PBEsol gives the PdGeBi(100) surface [C2/m] (t$_{film}$ = 4.4 Å) a workfunction of 4.0 eV.
SG4 gives La$_2$Sc$_2$BiSb [I4mm] a calculated band gap of 0.0 eV.